{"formula": "W2SeTe3", "sg": "Pm", "case": "sheet, 1 layer", "xc": "vdW-DF-cx", "remark": "doubtful: it includes the strain energy of another functional's geometry", "formation enthalpy [eV/atom]": -0.07}
{"formula": "TaNbMo3", "sg": "#160", "case": "(11-20) surface plane, film thickness 4.5 Å", "xc": "revPBE", "E_vac − EF [eV]": 4.03}
{"formula": "FeVSi2", "sg": "#4", "xc": "PBEsol", "atomic volume [A^3/atom]": 11.8}
{"formula": "BiSbSeTe2", "sg": "#1", "case": "neutral Se vacancy (3-fold site), relative to the pure elements, supercell of 30 atoms", "xc": "PBE+D3(BJ)", "defect formation energy [eV]": 1.76}
{"formula": "LuScSiGeO7", "sg": "P1", "xc": "MACE-MPA-0 (machine-learned potential)", "atomic volume [A^3/atom]": 12.7}
{"formula": "In2Ga2As3Sb", "sg": "#160", "xc": "PBEsol", "second-order elastic constant C44 [GPa]": 25.93, "Poisson's ratio (Hill)": 0.281, "empirical-model Hv [GPa]": 4.410, "speed of sound (longitudinal, polycrystalline) [km/s]": 4.166, "polycrystalline transverse sound velocity [km/s]": 2.301, "θD from elastic constants [K]": 254.7}
{"formula": "WN (tungsten mononitride)", "sg": "#186", "case": "(10-10) surface plane, film thickness 7.5 Å", "xc": "r²SCAN", "surface energy per unit area [J m⁻²]": 1.42}
{"formula": "ScInGa2O6", "sg": "#164", "case": "(10-10) surface plane, film thickness 5.7 Å", "xc": "PBE", "remark": "doubtful: it includes the strain energy of another functional's geometry", "surface energy per unit area [J m⁻²]": 0.71}